Task: estimate the LAK with a full core hole on r2SCAN geometries result for an O atom (neighbours Ga at 1.88 Å (which has 4 O), In at 2.06 Å (4 O), In at 2.23 Å (6 O); 1.68 Å from the defect) at an O vacancy (charge +2; the missing O was bonded to 1 In, 1 Ga and 1 Zn; nearest metals Ga at 1.9 Å, Zn at 2.0 Å, In at 2.6 Å, Ga at 3.3 Å and Ga at 3.3 Å) in In-Ga-Zn oxide (amorphous, 2:1:2 metal atomic ratio) (1 eV broadening, energy scale calibrated to ZnO's measured peak) (remark: such values missed their lab check; a learned potential made the glass; includes a lasting rearrangement of the glass).
Answer: onset of the O K-edge absorption (where the cross-section reaches 0.25 Mb) 531.45 eV, centroid of the O K-edge absorption (over 528 to 548 eV) 538.38 eV, peak energy of the O K-edge absorption (1st of 2 peaks) 533.2 eV and peak energy of the O K-edge absorption (2nd of 2 peaks) 539.4 eV

Task: estimate the r2SCAN with a full core hole result for an O atom (neighbours In at 2.05 Å (which has 5 O), In at 2.10 Å (5 O), In at 2.15 Å (5 O)) in amorphous InGaZnO4 (defect-free, quenched sample 4, 1 eV broadening, energy scale calibrated to ZnO's measured peak) (remark: such values missed their lab check; a learned potential made the glass).
Answer: onset of the O K-edge absorption (where the cross-section reaches 0.25 Mb) 531.28 eV, centroid of the O K-edge absorption (over 528 to 548 eV) 538.19 eV, peak energy of the O K-edge absorption (1st of 5 peaks) 532.8 eV, peak energy of the O K-edge absorption (2nd of 5 peaks) 536.0 eV, peak energy of the O K-edge absorption (3rd of 5 peaks) 538.2 eV and peak energy of the O K-edge absorption (4th of 5 peaks) 540.5 eV

Task: estimate the LAK with a full core hole on r2SCAN geometries result for the mean spectrum of 8 random O atoms in glassy Ga₂O₃ (defect-free, quenched sample 5, 1 eV broadening, energy scale calibrated to ZnO's measured peak) (remark: such values missed their lab check; a learned potential made the glass).
Answer: onset of the O K-edge absorption (where the cross-section reaches 0.25 Mb) 532.47 eV, centroid of the O K-edge absorption (over 528 to 548 eV) 538.95 eV and peak energy of the O K-edge absorption (the only peak) 534.6 eV

Task: estimate the LAK with a full core hole on r2SCAN geometries result for an O atom (neighbours Ga at 2.01 Å (which has 6 O), In at 2.07 Å (6 O), In at 2.11 Å (6 O)) in amorphous In-Ga oxide (In:Ga = 2:1) (defect-free, quenched sample 3, 1 eV broadening, energy scale calibrated to ZnO's measured peak) (remark: such values missed their lab check; a learned potential made the glass).
Answer: onset of the O K-edge absorption (where the cross-section reaches 0.25 Mb) 531.15 eV, centroid of the O K-edge absorption (over 528 to 548 eV) 538.45 eV, peak energy of the O K-edge absorption (1st of 2 peaks) 533.4 eV and peak energy of the O K-edge absorption (2nd of 2 peaks) 539.7 eV

Q: What does LAK with a full core hole on r2SCAN geometries give for an O atom (of a hydroxyl; neighbours Ga at 1.95 Å (which has 5 O), Ga at 2.06 Å (5 O), In at 2.39 Å (6 O); H at 0.973 Å; 0.97 Å from the defect) at interstitial H (charge +1; as a hydroxyl; nearest metals Ga at 2.3 Å, Ga at 2.4 Å, In at 2.8 Å, Ga at 3.0 Å and Ga at 3.0 Å) in a-In-Ga-O (cation ratio In:Ga = 1:2) (1 eV broadening, energy scale calibrated to ZnO's measured peak) (remark: such values missed their lab check; a learned potential made the glass)?
A: The onset of the O K-edge absorption (where the cross-section reaches 0.25 Mb) is 534.12 eV, the centroid of the O K-edge absorption (over 528 to 548 eV) is 539.53 eV, the peak energy of the O K-edge absorption (1st of 2 peaks) is 536.3 eV and the peak energy of the O K-edge absorption (2nd of 2 peaks) is 540.9 eV.

Task: estimate the r2SCAN with a full core hole result for an O atom (neighbours Ga at 1.92 Å (which has 4 O), Ga at 2.02 Å (4 O), Zn at 2.04 Å (4 O), Zn at 2.14 Å (4 O)) in In-Ga-Zn oxide (amorphous, 1:3:2 metal atomic ratio) (defect-free, quenched sample 8, 1 eV broadening, energy scale calibrated to ZnO's measured peak) (remark: such values missed their lab check; a learned potential made the glass).
Answer: onset of the O K-edge absorption (where the cross-section reaches 0.25 Mb) 532.91 eV, centroid of the O K-edge absorption (over 528 to 548 eV) 538.29 eV, peak energy of the O K-edge absorption (1st of 2 peaks) 534.6 eV and peak energy of the O K-edge absorption (2nd of 2 peaks) 544.6 eV

Q: What does r2SCAN with half a core hole give for an O atom (neighbours Zn at 2.06 Å (which has 5 O), In at 2.15 Å (5 O), In at 2.24 Å (6 O), In at 2.40 Å (5 O); 3.84 Å from the defect) at an O vacancy (charge 0; the missing O was bonded to 4 In; nearest metals In at 1.8 Å, In at 2.0 Å, In at 2.8 Å, In at 2.8 Å and In at 3.7 Å) in amorphous In-Zn oxide (In:Zn = 5:1) (1 eV broadening, energy scale calibrated to ZnO's measured peak) (remark: such values missed their lab check; a learned potential made the glass; the structure isn't a minimum in HSE06; it may ionize in a larger cell; includes a lasting rearrangement of the glass)?
A: The onset of the O K-edge absorption (where the cross-section reaches 0.25 Mb) is 531.02 eV, the centroid of the O K-edge absorption (over 528 to 548 eV) is 538.28 eV, the peak energy of the O K-edge absorption (1st of 3 peaks) is 532.7 eV, the peak energy of the O K-edge absorption (2nd of 3 peaks) is 534.3 eV and the peak energy of the O K-edge absorption (3rd of 3 peaks) is 535.7 eV.

Q: What does r2SCAN with a full core hole give for an O atom (of a hydroxyl; neighbours In at 2.23 Å (which has 6 O), In at 2.30 Å (6 O), In at 2.48 Å (6 O); H at 0.974 Å; 0.97 Å from the defect) at interstitial H (charge +1; as a hydroxyl; nearest metals In at 2.6 Å, Zn at 2.7 Å, In at 2.8 Å, In at 2.8 Å and Ga at 2.9 Å) in In-Ga-Zn oxide (amorphous, 5:1:6 metal atomic ratio) (1 eV broadening, energy scale calibrated to ZnO's measured peak) (remark: such values missed their lab check; a learned potential made the glass)?
A: The onset of the O K-edge absorption (where the cross-section reaches 0.25 Mb) is 533.35 eV, the centroid of the O K-edge absorption (over 528 to 548 eV) is 538.99 eV, the peak energy of the O K-edge absorption (1st of 3 peaks) is 535.5 eV, the peak energy of the O K-edge absorption (2nd of 3 peaks) is 538.6 eV and the peak energy of the O K-edge absorption (3rd of 3 peaks) is 546.5 eV.

Task: estimate the r2SCAN with a full core hole result for an O atom (neighbours Zn at 1.92 Å (which has 4 O), In at 2.07 Å (6 O), In at 2.09 Å (5 O)) in a-In-Zn-O (cation ratio In:Zn = 2:1) (defect-free, quenched sample 4, 1 eV broadening, energy scale calibrated to ZnO's measured peak) (remark: such values missed their lab check; a learned potential made the glass).
Answer: onset of the O K-edge absorption (where the cross-section reaches 0.25 Mb) 531.24 eV, centroid of the O K-edge absorption (over 528 to 548 eV) 538.41 eV, peak energy of the O K-edge absorption (1st of 3 peaks) 532.9 eV, peak energy of the O K-edge absorption (2nd of 3 peaks) 537.7 eV and peak energy of the O K-edge absorption (3rd of 3 peaks) 543.5 eV

Q: What does r2SCAN with half a core hole give for an O atom (of a hydroxyl; neighbours Zn at 2.05 Å (which has 4 O), Zn at 2.05 Å (4 O), Ga at 2.19 Å (5 O); H at 0.977 Å; 0.98 Å from the defect) at interstitial H (charge +1; as a hydroxyl; nearest metals Zn at 2.4 Å, Zn at 2.4 Å, Zn at 2.5 Å, Ga at 2.6 Å and Ga at 2.7 Å) in a-Ga-Zn-O (cation ratio Ga:Zn = 1:1) (1 eV broadening, energy scale calibrated to ZnO's measured peak) (remark: such values missed their lab check; a learned potential made the glass; includes a lasting rearrangement of the glass)?
A: The onset of the O K-edge absorption (where the cross-section reaches 0.25 Mb) is 534.10 eV, the centroid of the O K-edge absorption (over 528 to 548 eV) is 539.89 eV and the peak energy of the O K-edge absorption (the only peak) is 539.6 eV.

Task: estimate the LAK with a full core hole on r2SCAN geometries result for an O atom (neighbours Ga at 1.85 Å (which has 4 O), Zn at 1.90 Å (4 O), Ga at 1.93 Å (3 O); 3.07 Å from the defect) at an O vacancy (charge 0; the missing O was bonded to 1 Ga and 2 Zn; nearest metals Zn at 1.6 Å, Ga at 1.6 Å, Zn at 2.1 Å, Zn at 3.3 Å and Ga at 3.3 Å) in In-Ga-Zn oxide (amorphous, 1:1:2 metal atomic ratio) (1 eV broadening, energy scale calibrated to ZnO's measured peak) (remark: such values missed their lab check; a learned potential made the glass; includes a lasting rearrangement of the glass).
Answer: onset of the O K-edge absorption (where the cross-section reaches 0.25 Mb) 531.97 eV, centroid of the O K-edge absorption (over 528 to 548 eV) 538.56 eV, peak energy of the O K-edge absorption (1st of 2 peaks) 536.0 eV and peak energy of the O K-edge absorption (2nd of 2 peaks) 539.3 eV

Task: estimate the r2SCAN with half a core hole result for an O atom (of a hydroxyl; neighbours Ga at 2.01 Å (which has 5 O), Ga at 2.12 Å (6 O), In at 2.26 Å (5 O); H at 0.989 Å; 0.99 Å from the defect) at interstitial H (charge +1; as a hydroxyl; nearest metals Ga at 2.4 Å, Ga at 2.5 Å, Ga at 2.6 Å, Ga at 2.6 Å and In at 2.7 Å) in In-Ga-Zn oxide (amorphous, 1:4:1 metal atomic ratio) (1 eV broadening, energy scale calibrated to ZnO's measured peak) (remark: such values missed their lab check; a learned potential made the glass).
Answer: onset of the O K-edge absorption (where the cross-section reaches 0.25 Mb) 533.89 eV, centroid of the O K-edge absorption (over 528 to 548 eV) 540.46 eV, peak energy of the O K-edge absorption (1st of 3 peaks) 537.7 eV, peak energy of the O K-edge absorption (2nd of 3 peaks) 541.1 eV and peak energy of the O K-edge absorption (3rd of 3 peaks) 543.1 eV

Q: What does LAK with a full core hole on r2SCAN geometries give for an O atom (neighbours Ga at 1.81 Å (which has 4 O), In at 2.01 Å (5 O), Zn at 2.48 Å (5 O)) in In-Ga-Zn oxide (amorphous, 1:2:1 metal atomic ratio) (defect-free, quenched sample 6, 1 eV broadening, energy scale calibrated to ZnO's measured peak) (remark: such values missed their lab check; a learned potential made the glass)?
A: The onset of the O K-edge absorption (where the cross-section reaches 0.25 Mb) is 531.16 eV, the centroid of the O K-edge absorption (over 528 to 548 eV) is 538.28 eV, the peak energy of the O K-edge absorption (1st of 3 peaks) is 532.9 eV, the peak energy of the O K-edge absorption (2nd of 3 peaks) is 535.9 eV and the peak energy of the O K-edge absorption (3rd of 3 peaks) is 546.9 eV.

Q: What does r2SCAN with half a core hole give for an O atom (neighbours Ga at 1.89 Å (which has 4 O), Ga at 1.91 Å (5 O), Ga at 1.98 Å (5 O), Zn at 2.12 Å (4 O); 3.74 Å from the defect) at an O vacancy (charge +2; the missing O was bonded to 2 Ga and 1 Zn; nearest metals Zn at 2.2 Å, Ga at 2.9 Å, Ga at 3.4 Å, Ga at 3.4 Å and Zn at 3.4 Å) in a-Ga-Zn-O (cation ratio Ga:Zn = 2:1) (1 eV broadening, energy scale calibrated to ZnO's measured peak) (remark: such values missed their lab check; a learned potential made the glass; includes a lasting rearrangement of the glass)?
A: The onset of the O K-edge absorption (where the cross-section reaches 0.25 Mb) is 533.10 eV, the centroid of the O K-edge absorption (over 528 to 548 eV) is 539.59 eV, the peak energy of the O K-edge absorption (1st of 2 peaks) is 535.3 eV and the peak energy of the O K-edge absorption (2nd of 2 peaks) is 542.4 eV.

Task: estimate the r2SCAN with a full core hole result for an O atom (neighbours Ga at 1.85 Å (which has 5 O), In at 2.04 Å (6 O), In at 2.24 Å (6 O)) in amorphous In-Ga oxide (In:Ga = 1:5) (defect-free, quenched sample 2, 1 eV broadening, energy scale calibrated to ZnO's measured peak) (remark: such values missed their lab check; a learned potential made the glass).
Answer: onset of the O K-edge absorption (where the cross-section reaches 0.25 Mb) 531.78 eV, centroid of the O K-edge absorption (over 528 to 548 eV) 538.45 eV, peak energy of the O K-edge absorption (1st of 4 peaks) 534.1 eV, peak energy of the O K-edge absorption (2nd of 4 peaks) 538.1 eV, peak energy of the O K-edge absorption (3rd of 4 peaks) 539.5 eV and peak energy of the O K-edge absorption (4th of 4 peaks) 545.0 eV

Q: What does r2SCAN with half a core hole give for an O atom (neighbours Ga at 1.83 Å (which has 4 O), Ga at 1.91 Å (5 O), In at 2.07 Å (6 O)) in In-Ga-Zn oxide (amorphous, 2:1:1 metal atomic ratio) (defect-free, quenched sample 6, 1 eV broadening, energy scale calibrated to ZnO's measured peak) (remark: such values missed their lab check; a learned potential made the glass)?
A: The onset of the O K-edge absorption (where the cross-section reaches 0.25 Mb) is 532.39 eV, the centroid of the O K-edge absorption (over 528 to 548 eV) is 539.13 eV, the peak energy of the O K-edge absorption (1st of 2 peaks) is 534.9 eV and the peak energy of the O K-edge absorption (2nd of 2 peaks) is 539.8 eV.

Task: estimate the r2SCAN with a full core hole result for an O atom (of a hydroxyl; neighbours Zn at 2.03 Å (which has 5 O), Zn at 2.06 Å (4 O), In at 2.33 Å (6 O); H at 0.997 Å; 1.0 Å from the defect) at interstitial H (charge +1; as a hydroxyl; nearest metals Zn at 2.4 Å, In at 2.5 Å, Zn at 2.5 Å, In at 2.6 Å and Zn at 2.7 Å) in In-Ga-Zn oxide (amorphous, 1:1:4 metal atomic ratio) (1 eV broadening, energy scale calibrated to ZnO's measured peak) (remark: such values missed their lab check; a learned potential made the glass; includes a lasting rearrangement of the glass).
Answer: onset of the O K-edge absorption (where the cross-section reaches 0.25 Mb) 533.35 eV, centroid of the O K-edge absorption (over 528 to 548 eV) 539.31 eV and peak energy of the O K-edge absorption (the only peak) 538.4 eV

Task: estimate the r2SCAN with a full core hole result for an O atom (neighbours In at 2.13 Å (which has 5 O), In at 2.14 Å (5 O), In at 2.29 Å (5 O), In at 2.29 Å (5 O); 2.79 Å from the defect) at an O vacancy (charge +2; the missing O was bonded to 3 In and 1 Zn; nearest metals In at 2.0 Å, Zn at 2.2 Å, In at 2.2 Å, In at 2.9 Å and Zn at 3.1 Å) in amorphous In-Ga-Zn oxide (In:Ga:Zn = 10:1:1) (1 eV broadening, energy scale calibrated to ZnO's measured peak) (remark: such values missed their lab check; a learned potential made the glass; includes a lasting rearrangement of the glass).
Answer: onset of the O K-edge absorption (where the cross-section reaches 0.25 Mb) 531.69 eV, centroid of the O K-edge absorption (over 528 to 548 eV) 538.13 eV, peak energy of the O K-edge absorption (1st of 2 peaks) 533.2 eV and peak energy of the O K-edge absorption (2nd of 2 peaks) 536.6 eV

Task: estimate the r2SCAN with a full core hole result for an O atom (of a hydroxyl; neighbours In at 2.21 Å (which has 6 O), In at 2.24 Å (5 O), In at 2.37 Å (6 O); H at 0.992 Å; 0.99 Å from the defect) at interstitial H (charge +1; as a hydroxyl; nearest metals Ga at 2.5 Å, In at 2.6 Å, In at 2.6 Å, In at 2.9 Å and In at 3.1 Å) in In-Ga-Zn oxide (amorphous, 5:1:3 metal atomic ratio) (1 eV broadening, energy scale calibrated to ZnO's measured peak) (remark: such values missed their lab check; a learned potential made the glass).
Answer: onset of the O K-edge absorption (where the cross-section reaches 0.25 Mb) 533.06 eV, centroid of the O K-edge absorption (over 528 to 548 eV) 539.39 eV, peak energy of the O K-edge absorption (1st of 4 peaks) 535.0 eV, peak energy of the O K-edge absorption (2nd of 4 peaks) 538.9 eV, peak energy of the O K-edge absorption (3rd of 4 peaks) 540.7 eV and peak energy of the O K-edge absorption (4th of 4 peaks) 546.6 eV

Task: estimate the r2SCAN with half a core hole result for an O atom (neighbours Ga at 1.81 Å (which has 4 O), Zn at 2.05 Å (5 O), In at 2.38 Å (6 O)) in amorphous In-Ga-Zn oxide (In:Ga:Zn = 3:2:1) (defect-free, quenched sample 2, 1 eV broadening, energy scale calibrated to ZnO's measured peak) (remark: such values missed their lab check; a learned potential made the glass).
Answer: onset of the O K-edge absorption (where the cross-section reaches 0.25 Mb) 531.79 eV, centroid of the O K-edge absorption (over 528 to 548 eV) 538.46 eV, peak energy of the O K-edge absorption (1st of 3 peaks) 534.9 eV, peak energy of the O K-edge absorption (2nd of 3 peaks) 539.6 eV and peak energy of the O K-edge absorption (3rd of 3 peaks) 545.4 eV

Q: What does r2SCAN with half a core hole give for an O atom (of a hydroxyl; neighbours Zn at 2.11 Å (which has 4 O), In at 2.17 Å (5 O), In at 2.34 Å (6 O); H at 0.980 Å; 0.98 Å from the defect) at interstitial H (charge +1; as a hydroxyl; nearest metals Zn at 2.4 Å, In at 2.5 Å, Zn at 2.7 Å, In at 2.8 Å and Ga at 2.8 Å) in In-Ga-Zn oxide (amorphous, 3:1:2 metal atomic ratio) (1 eV broadening, energy scale calibrated to ZnO's measured peak) (remark: such values missed their lab check; a learned potential made the glass)?
A: The onset of the O K-edge absorption (where the cross-section reaches 0.25 Mb) is 533.64 eV, the centroid of the O K-edge absorption (over 528 to 548 eV) is 539.45 eV and the peak energy of the O K-edge absorption (the only peak) is 538.9 eV.

Q: What does r2SCAN with half a core hole give for an O atom (neighbours Ga at 1.86 Å (which has 4 O), Ga at 1.89 Å (4 O), Ga at 1.98 Å (4 O); 1.81 Å from the defect) at an O vacancy (charge +2; the missing O was bonded to 3 Ga; nearest metals Ga at 1.8 Å, Ga at 2.4 Å, Ga at 2.6 Å, Ga at 2.9 Å and Ga at 3.3 Å) in a-Ga-Zn-O (cation ratio Ga:Zn = 5:1) (1 eV broadening, energy scale calibrated to ZnO's measured peak) (remark: such values missed their lab check; a learned potential made the glass; includes a lasting rearrangement of the glass)?
A: The onset of the O K-edge absorption (where the cross-section reaches 0.25 Mb) is 532.90 eV, the centroid of the O K-edge absorption (over 528 to 548 eV) is 539.12 eV, the peak energy of the O K-edge absorption (1st of 3 peaks) is 535.3 eV, the peak energy of the O K-edge absorption (2nd of 3 peaks) is 539.4 eV and the peak energy of the O K-edge absorption (3rd of 3 peaks) is 544.3 eV.